Computed values

* subsurface interstitial N under the stepped Rh(211) surface, the most weakly bound atom of an adsorbed layer of 5.6 N atoms/nm² (4 per cell), with the others left on the surface, most stable site up to 2.15 Å deep: r²SCAN+rVV10 on rescaled rev-vdW-DF2 geometries (remark: the same calculation in rev-vdW-DF2 missed its lab check on pure metals; the slab may have a lower magnetic state; reference state: metastable, as a structure with two adatoms bonded lies lower) energy relative to N on the surface 0.76 eV
* the gas-phase ligand exchange Cu(dmap)2 + SiH3N(CH3)2 → Cu(N(CH3)2)(dmap) + SiH3OCH(CH2N(CH3)2)(CH3), dmap: 1-dimethylamino-2-propoxide: PW6B95-D3(BJ)//ωB97X-D3(BJ) (remark: not checked against measurements) reaction enthalpy at 298 K 49.8 kJ/mol
* Zr at the Cu(111)/Ti(0001) coincidence interface, 0.66 nm² of interface per solute atom, supercell with 4:3 surface cells, rotation angle 30°, in-plane strains in Ti of -0.6% and -0.6%: GGA-PBEsol (remark: not checked against measurements; an idealized interface, with no sites tried inside the Ti) segregation energy from a substitutional site in bulk Cu (negative if bound) (most stable site) -0.14 eV
* short-circuited Mo(110)/Pca2_1-HfO2(001)/Mo(110) heterostructure, 8 cation planes thick, bcc Mo strained to fit the film, abrupt single-domain model, polarization counted from cubic fluorite, with 1/2 O removed for each outermost cation at its top interface, polarized away from the top interface: LDA on r²SCAN+rVV10 geometries (remark: the same calculation in HSE06 missed its lab check) electron barrier (interface that the polarization points away from) 1.37 eV, electron barrier (interface that the polarization points toward) 2.11 eV, hole barrier (interface that the polarization points away from) 2.96 eV, hole barrier (interface that the polarization points toward) 2.22 eV
* wurtzite AlN (P63mc), Be on Al's site next to Ti on Al's site, charge -1, spin 1/2, about Cs symmetry, nucleus: Al with 4 N at 1.88 to 1.90 Å, 2.94 Å from the atom with the most spin, mean of 2 alike: HSE06 (remark: the sign means little, as η is near 1) quadrupole coupling eQVzz/h of ²⁷Al -2.48 MHz, field-gradient asymmetry η 0.98
* N2O* → NO* + N* on Ru(0001) precovered with 9.8 CO/nm², slab area 1.02 × 10⁻¹⁴ cm² per cell: RPBE//rev-vdW-DF2 (remark: not checked against measurements) reaction energy (each species adsorbed separately) -1.19 eV
* the reaction HI* → H* + I* on Al/Ni-terminated NiAl(110) precovered with 7.5 I per nm², 0.94 nm² cell: rev-vdW-DF2 (remark: this method missed its lab check on clean surfaces' barriers; the barrier may be too high, as the path starts above the reactants' lowest state; the layer rearranges into a higher form than its reference, and a lower one may exist) activation barrier from the adsorbed reactant 0.59 eV, energy of the transition state relative to the gas-phase reactant 0.28 eV
* Mo(cyclo[C(CH2)CHCHCHCHCH])(PhMe) adsorbed on Mo(110) precovered with 9.1 O per nm², 1.75 nm² cell: RPBE//rev-vdW-DF2 (remark: the same calculation in rev-vdW-DF2 missed its lab check on clean surfaces; an adsorbate's ring lies on the surface, and has nearly left its metal; it binds differently on the clean surface) change in adsorption energy from the clean surface (positive if weaker) 2.09 eV
* water-solvated [B(C2H4NO2)(C2H5NO2)(OH)2] complex, tetrahedral, singlet, ligand bound by 1 amine N and 1 carboxyl O, protonated at amine N; ligand, in any protonation state: glycinate: B3LYP-D4/C-PCM with 12 explicit outer waters mean bond length from B to the ligand's carboxyl O 1.527 Å, mean bond length from B to the ligand's amine N 1.612 Å, mean bond length from B to hydroxide 1.429 Å, number of hydrogen bonds donated to the outer waters 4, number of hydrogen bonds accepted from the outer waters 4
* Al5W (P6322), interstitial C next to a vacancy of Al, vacancy on the 2b Al site: r²SCAN (remark: not checked against measurements) formation energy relative to that of C's most stable site (extreme Al-rich limit, where a native defect costs no energy) 1.42 eV, formation energy relative to that of C's most stable site (extreme W-rich limit, where a native defect costs no energy) 0.89 eV, formation energy relative to that of C's most stable site (chemical potentials midway between their two extremes) 1.16 eV
* amorphous indium gallium oxide with an atomic In:Ga ratio of 3:1, In atom (bonded to 5 O at 2.08 to 2.17 Å), pristine structure from quench run 5: HSE06 on r²SCAN geometries (remark: such values missed their lab check, which had only other elements; a learned potential made the glass) quadrupole coupling C_Q of ¹¹⁵In 147 MHz
* amorphous indium gallium oxide with an atomic In:Ga ratio of 2:1, O atom (bonded to 3 In; 2.82 Å from the defect) at interstitial H (charge -1; as H on metal; nearest metals Ga at 1.7 Å, In at 1.9 Å, In at 2.9 Å, In at 3.2 Å and Ga at 3.6 Å): LAK on r²SCAN geometries (remark: such values missed their lab check; a learned potential made the glass; usually not the lowest form at this charge) quadrupole coupling C_Q of ¹⁷O 5.27 MHz